Computed values

HISS gives an O vacancy with 2 neighbouring La substituted for 2 Hf, in the near-interface region of the monoclinic HfO<sub>2</sub>(001)/amorphous SiO<sub>2</sub> stack (interface 1, 0.2 Å deep in the monoclinic HfO<sub>2</sub>) (remark: one site in one model; the defect moves or rebonds away from this site; a hybrid's energy for a metal is a doubtful reference; not checked against measurements) a passivation reaction energy (negative if exothermic) exchanging atoms with double hcp La and hcp Hf (Fermi level at mid-gap of monoclinic HfO2) of 4.36 eV.